DFT results

## Hf2ZrSe3Te3 (P3m1)
DFT-HSE06 results
D(E) averaged from about 0.2 eV below to about 0.2 eV above E<sub>F</sub>: 0.111 states/eV per atom

## Co4Ni4N (I4/mmm), +2.4% uniaxial strain along [001]
DFT-r2SCAN results
D(E) averaged from about 0.2 eV below to about 0.2 eV above E<sub>F</sub>: 0.865 states/eV per atom
near-E<sub>F</sub> spin polarization: -74.34 %
largest atomic spin magnetic moment: 1.728 μB

## Fe<sub>4</sub>TiSi<sub>3</sub> (iron titanium silicide) (P4/mmm, No. 123), -1% equibiaxial strain in (001)
DFT-PBEsol results
D(E) averaged from about 0.2 eV below to about 0.2 eV above E<sub>F</sub>: 0.249 states/eV per atom
strain-induced change in total energy: 3.678 meV/atom
average in-plane stress (tensile positive): -5.401 GPa

## Ti<sub>3</sub>Rh<sub>2</sub>NiGa<sub>2</sub>Al (Amm2, No. 38)
DFT-PBEsol results
D(E) averaged from about 0.2 eV below to about 0.2 eV above E<sub>F</sub>: 0.456 states/eV per atom

## AmCl<sub>3</sub> (americium trichloride) (P6<sub>3</sub>/m, No. 176)
DFT-r2SCAN results
remark: doubtful
D(E) averaged from about 0.2 eV below to about 0.2 eV above E<sub>F</sub>: 1.030 states/eV per atom
near-E<sub>F</sub> spin polarization: 100 %

## D03-ordered triiron aluminide, -1.2% [111] uniaxial strain
HISS results
remark: doubtful: the cells may be in different spin or electronic states, so their differences needn't come from the stated change
D(E) averaged from about 0.2 eV below to about 0.2 eV above E<sub>F</sub>: 0.290 states/eV per atom
near-E<sub>F</sub> spin polarization: -22.25 %
largest atomic spin magnetic moment: 3.068 μB
strain-induced change in total energy: -69.87 meV/atom
uniaxial stress (tension positive): 1.924 GPa
experiment: unstrained Fe3Al (Fm-3m): ordered moment 1.46 μB (for Fe, Fe II site, average)

## intermetallic WNi<sub>7</sub> (I4/mmm, No. 139)
vdW-DF-C09 results
D(E) averaged from about 0.2 eV below to about 0.2 eV above E<sub>F</sub>: 0.996 states/eV per atom

## Mn<sub>2</sub>Co<sub>3</sub>NiAu<sub>2</sub>N (Fmm2, No. 42)
r2SCAN+rVV10 results
D(E) averaged from about 0.2 eV below to about 0.2 eV above E<sub>F</sub>: 0.604 states/eV per atom
near-E<sub>F</sub> spin polarization: -30.14 %
largest atomic spin magnetic moment: 3.382 μB

## AlBiSe (aluminum bismuth selenide) (Cmc2<sub>1</sub>, No. 36)
OFR2 results
D(E) averaged from about 0.2 eV below to about 0.2 eV above E<sub>F</sub>: 0.162 states/eV per atom

## Ti<sub>3</sub>IrPd<sub>2</sub>Ge<sub>2</sub>Si (Amm2, No. 38)
DFT-PBEsol results
D(E) averaged from about 0.2 eV below to about 0.2 eV above E<sub>F</sub>: 0.751 states/eV per atom

## intermetallic Sr<sub>2</sub>Au<sub>6</sub>Sn (C2/m, No. 12)
DFT (LDA) results
D(E) averaged from about 0.2 eV below to about 0.2 eV above E<sub>F</sub>: 0.291 states/eV per atom

## Ru<sub>2</sub>V<sub>2</sub>CN<sub>3</sub> (Cmmm, No. 65), lattice fixed to that of Ti<sub>2</sub>V<sub>2</sub>CN<sub>3</sub>
DFT-PBEsol results
D(E) averaged from about 0.2 eV below to about 0.2 eV above E<sub>F</sub>: 0.822 states/eV per atom

## intermetallic VPt<sub>5</sub> (P4/mmm, No. 123)
MS1 results
D(E) averaged from about 0.2 eV below to about 0.2 eV above E<sub>F</sub>: 1.079 states/eV per atom

## Sr<sub>2</sub>LaWO<sub>6</sub> (strontium lanthanum tungsten oxide) (C2/m, No. 12), +1% equibiaxial strain in (001)
AM05 results
D(E) averaged from about 0.2 eV below to about 0.2 eV above E<sub>F</sub>: 0.418 states/eV per atom

## intermetallic MnIrNiAl (Pmmm, No. 47)
HISS results
remark: doubtful: it relaxed to a cell whose proportions differ from the given one's by over 8%
D(E) averaged from about 0.2 eV below to about 0.2 eV above E<sub>F</sub>: 0.143 states/eV per atom
near-E<sub>F</sub> spin polarization: 58.51 %
largest atomic spin magnetic moment: 4.159 μB

## TaCu (P21/m)
r2SCAN+rVV10 results
D(E) averaged from about 0.2 eV below to about 0.2 eV above E<sub>F</sub>: 0.639 states/eV per atom
Fermi-surface average of v<sub>F</sub>: 3.879 10⁵ m/s

## Pb<sub>2</sub>PtO<sub>2</sub>F<sub>2</sub> (I4/mmm, No. 139)
DFT-r2SCAN results
D(E) averaged from about 0.2 eV below to about 0.2 eV above E<sub>F</sub>: 0.309 states/eV per atom

## rock-salt tantalum monocarbide, -3.6% equibiaxial strain in (111)
AM05 results
D(E) averaged from about 0.2 eV below to about 0.2 eV above E<sub>F</sub>: 0.297 states/eV per atom
Fermi-surface average of v<sub>F</sub>: 9.821 10⁵ m/s

## Ti2VSi3 (Amm2), +0.5% biaxial strain in the (010) plane
DFT-r2SCAN results
D(E) averaged from about 0.2 eV below to about 0.2 eV above E<sub>F</sub>: 0.543 states/eV per atom
strain-induced change in total energy: 0.380 meV/atom
average in-plane stress (tensile positive): 1.158 GPa

## intermetallic Nb<sub>6</sub>WFe (Amm2, No. 38), lattice fixed to that of V<sub>6</sub>WFe
BEEF-vdW results
D(E) averaged from about 0.2 eV below to about 0.2 eV above E<sub>F</sub>: 0.597 states/eV per atom

## intermetallic MgPd<sub>5</sub>Sn (P4/mmm, No. 123)
DFT-PBEsol results
D(E) averaged from about 0.2 eV below to about 0.2 eV above E<sub>F</sub>: 0.618 states/eV per atom
polycrystalline shear modulus in the Voigt-Reuss-Hill approximation: 46.42 GPa
E<sub>Hill</sub>: 125.7 GPa
elastic constant C<sub>11</sub>: 175.5 GPa
elastic constant C<sub>12</sub>: 116.0 GPa
elastic constant C<sub>13</sub>: 132.5 GPa

## CaPtSb<sub>2</sub> (calcium platinum antimonide) (P4/nmm, No. 129), lattice fixed to that of CaNiSb<sub>2</sub>
BLYP results
D(E) averaged from about 0.2 eV below to about 0.2 eV above E<sub>F</sub>: 0.461 states/eV per atom

## HfNi5 (Cmmm)
HSEsol results
D(E) averaged from about 0.2 eV below to about 0.2 eV above E<sub>F</sub>: 0.390 states/eV per atom

## 3R-TaS2 (R3m), -1% biaxial strain in the (0001) plane
BEEF-vdW results
D(E) averaged from about 0.2 eV below to about 0.2 eV above E<sub>F</sub>: 0.786 states/eV per atom
Fermi-surface average of v<sub>F</sub>: 2.542 10⁵ m/s
strain-induced change in total energy: 3.275 meV/atom
average in-plane stress (tensile positive): -2.467 GPa

## intermetallic Ti<sub>6</sub>NiAl (Pm-3, No. 200), -1% equibiaxial strain in (001)
r2SCAN+rVV10 results
D(E) averaged from about 0.2 eV below to about 0.2 eV above E<sub>F</sub>: 1.245 states/eV per atom
strain-induced change in total energy: 2.206 meV/atom
average in-plane stress (tensile positive): -2.288 GPa

## Fe2Co2Si (R-3m), on the lattice of Fe2Co2Al
PBEsol+SOC results
D(E) averaged from about 0.2 eV below to about 0.2 eV above E<sub>F</sub>: 0.705 states/eV per atom
largest atomic spin magnetic moment: 2.385 μB
maximum absolute m<sub>orb</sub> over all atomic sites: 0.051 μB

## intermetallic Ti<sub>2</sub>Nb<sub>3</sub>Ru<sub>5</sub> (P4/mmm, No. 123), P = 5 GPa
DFT-r2SCAN results
D(E) averaged from about 0.2 eV below to about 0.2 eV above E<sub>F</sub>: 0.856 states/eV per atom

## WTiS2Se2 (P-6m2), +2.4% biaxial strain in the (0001) plane
optB88-vdW results
remark: doubtful: the average over energy may be far from the value at the Fermi level itself, and can even change the other way
D(E) averaged from about 0.2 eV below to about 0.2 eV above E<sub>F</sub>: 0.507 states/eV per atom

## HfSbTe<sub>4</sub> (C2/m, No. 12)
r2SCAN+D3(BJ) results
D(E) averaged from about 0.2 eV below to about 0.2 eV above E<sub>F</sub>: 0.432 states/eV per atom

## Ta2Nb3Ti2 (R-3m), on the lattice of Ta2W3Ti2
r2SCAN+SOC results
D(E) averaged from about 0.2 eV below to about 0.2 eV above E<sub>F</sub>: 1.527 states/eV per atom

## intermetallic LiPt<sub>3</sub> (Pm-3m, No. 221)
GW (G0W0@PBEsol) results
D(E) averaged from about 0.2 eV below to about 0.2 eV above E<sub>F</sub>: 0.536 states/eV per atom

## MnFeGe (manganese iron germanide) (Pmmn, No. 59), (001) plane strained biaxially by +2.4%, remaining dimensions unchanged
DFT (LDA) results
D(E) averaged from about 0.2 eV below to about 0.2 eV above E<sub>F</sub>: 0.682 states/eV per atom
near-E<sub>F</sub> spin polarization: -33.09 %
largest atomic spin magnetic moment: 2.620 μB
magnetocrystalline anisotropy K per atom (K > 0 for an easy axis): -0.071 meV/atom
MAE per unit volume (positive for easy-axis anisotropy): -0.893 MJ/m³
orbital magnetic moment μ<sub>L</sub> of the most magnetic species: 0.038 μB